reaction SiH$_3$N(CH$_3$)$_2$* → SiH$_2$N(CH$_3$)$_2$* + H* on Si-terminated Mo$_3$Si(110) precovered with 3.7 N(CH$_3$)$_2$ per nm², surface cell area 1.35 nm² by optB88-vdW//rev-vdW-DF2 (remark: the same calculation in rev-vdW-DF2 missed its lab check on clean surfaces' barriers; the layer rearranges into a higher form than its reference, and a lower one may exist; the search may have missed a lower arrangement of the layer; any barrier to entering the layer is left out) => energy of the transition state relative to the gas-phase reactant -1.18 eV